Computed values

DFT-LDA predicts that rhombohedral ZnCd3SeTe3 (R3m) (under an applied pressure of 0.5 GPa) has a theoretical E_g (direct) of 0.176 eV.
r2SCAN+rVV10 gives Ba2TiSnO6 (P4/mmm) a theoretical E_g (direct) of 3.257 eV.
GW (G0W0@PBE) predicts that pyrite-type RuS2 (Pa-3) (-4.5% uniaxial strain along [111]) has a theoretical E_g (direct) of 0.811 eV. As measured, unstrained RuS2 (Pa-3) has a smallest direct gap of 1.85 eV.
GW (G0W0@PBE) gives trigonal Cd2SeTe (P3m1) (+1.6% equibiaxial strain in (0001)) a theoretical E_g (direct) of 0.864 eV.